## AgScBa2O4 in P4/mmm
HSE results
formation energy: -2.60 eV per atom